Computed values

amorphous InGaZnO4 of low density (4.75 g/cm³), 96 O atoms, defect-free, quenched sample 3; DFT (r2SCAN) (remark: not checked against measurements; a learned potential made the glass); site-to-site standard deviation of the initial-state oxygen 1s core-level shift: 0.34 eV; lowest O 1s core-electron binding energy (CEBE) shift from the site average in the initial-state picture: -0.76 eV; maximum initial-state O 1s binding-energy shift relative to the mean over these atoms: 0.85 eV
SiO2/GaN(1-100), mean line of the regular O atoms inside the amorphous SiO2 in a stack; PBEsol on HSE06 geometries (remark: one small model of the interface); SD of the initial-state O 1s CLS over atomic sites: 0.16 eV
amorphous In-Ga oxide (In:Ga = 2:1), 108 O atoms, defect-free, quenched sample 2; DFT (r2SCAN) (remark: not checked against measurements; a learned potential made the glass); site-to-site standard deviation of the initial-state oxygen 1s core-level shift: 0.34 eV; lowest O 1s core-electron binding energy (CEBE) shift from the site average in the initial-state picture: -0.81 eV; maximum initial-state O 1s binding-energy shift relative to the mean over these atoms: 0.73 eV
metal-insulator-metal stack of monoclinic (010) HfO2 with (001) TiN electrodes and an additional oxygen dose of 3.7 × 10¹⁴ atoms/cm², mean line of the regular O atoms 3 to 5.5 Å from the metal in the monoclinic HfO2(010) in a stack; PBEsol on r²SCAN geometries (remark: one small model of the interface); SD of the initial-state O 1s CLS over atomic sites: 0.19 eV
HfO2/SiO2 on Si(001) (model 2), mean line of the regular O atoms inside the amorphous SiO2 on the channel's lower face in a stack; PBEsol on HSE06 geometries (remark: one small model of the interface); SD of the initial-state O 1s CLS over atomic sites: 0.23 eV
amorphous Al2O3 sandwiched between TiN(001) electrodes, mean line of the regular O atoms 3 to 5.5 Å from the metal in the amorphous Al2O3 in a stack; PBEsol on r²SCAN geometries (remark: one small model of the interface; the stack has a lower, rebuilt form); SD of the initial-state O 1s CLS over atomic sites: 0.36 eV
monoclinic HfO2(010) between W(110) electrodes, mean line of the regular O atoms 3 to 5.5 Å from the metal in the monoclinic HfO2(010) in a stack; PBEsol on r²SCAN geometries (remark: one small model of the interface); SD of the initial-state O 1s CLS over atomic sites: 0.31 eV
non-crystalline In–Ga–Zn oxide with [In]:[Ga]:[Zn] = 3:1:2, 96 O atoms, sample 3, generated by quenching, no defect introduced; DFT (r2SCAN) (remark: not checked against measurements; a learned potential made the glass); site-to-site standard deviation of the initial-state oxygen 1s core-level shift: 0.33 eV; lowest O 1s core-electron binding energy (CEBE) shift from the site average in the initial-state picture: -0.71 eV; maximum initial-state O 1s binding-energy shift relative to the mean over these atoms: 0.95 eV
non-crystalline In–Ga–Zn oxide with [In]:[Ga]:[Zn] = 2:1:1, 99 O atoms, sample 4, generated by quenching, no defect introduced; DFT (r2SCAN) (remark: not checked against measurements; a learned potential made the glass); site-to-site standard deviation of the initial-state oxygen 1s core-level shift: 0.33 eV; lowest O 1s core-electron binding energy (CEBE) shift from the site average in the initial-state picture: -0.67 eV; maximum initial-state O 1s binding-energy shift relative to the mean over these atoms: 0.82 eV
nitrided SiO2 layer on (001)-oriented Si, mean line of the regular O atoms inside the amorphous SiO2 in a stack; PBEsol on HSE06 geometries (remark: one small model of the interface); SD of the initial-state O 1s CLS over atomic sites: 0.14 eV
amorphous In-Ga oxide (In:Ga = 1:1), 108 O atoms, defect-free, quenched sample 1; DFT (r2SCAN) (remark: not checked against measurements; a learned potential made the glass); site-to-site standard deviation of the initial-state oxygen 1s core-level shift: 0.37 eV; lowest O 1s core-electron binding energy (CEBE) shift from the site average in the initial-state picture: -0.69 eV; maximum initial-state O 1s binding-energy shift relative to the mean over these atoms: 0.97 eV
Al2O3-on-SiO2 dielectric stack on the (001) surface of silicon, mean line of the regular O atoms inside the amorphous SiO2 on the channel's lower face in a stack; PBEsol on HSE06 geometries (remark: one small model of the interface); SD of the initial-state O 1s CLS over atomic sites: 0.26 eV
Si2N2O-on-silicon system with (001) substrate orientation, mean line of the regular O atoms inside the amorphous Si2N2O in a stack; PBEsol on HSE06 geometries (remark: one small model of the interface); SD of the initial-state O 1s CLS over atomic sites: 0.11 eV
amorphous In-Ga-Zn oxide (In:Ga:Zn = 3:2:1), 102 O atoms, defect-free, quenched sample 1; DFT (r2SCAN) (remark: not checked against measurements; a learned potential made the glass); site-to-site standard deviation of the initial-state oxygen 1s core-level shift: 0.37 eV; lowest O 1s core-electron binding energy (CEBE) shift from the site average in the initial-state picture: -0.78 eV; maximum initial-state O 1s binding-energy shift relative to the mean over these atoms: 1.12 eV
amorphous SiO2 sandwiched between W(110) electrodes with 1.8 additional O atoms/nm², mean line of the regular O atoms 3 to 5.5 Å from the metal in the amorphous SiO2 in a stack; PBEsol on r²SCAN geometries (remark: one small model of the interface; the stack has a lower, rebuilt form); SD of the initial-state O 1s CLS over atomic sites: 0.15 eV
a-HfO2/a-SiO2 stack (model 2), mean line of the regular O atoms inside the amorphous HfO2 in a stack; PBEsol on HSE06 geometries (remark: one small model of the interface); SD of the initial-state O 1s CLS over atomic sites: 0.25 eV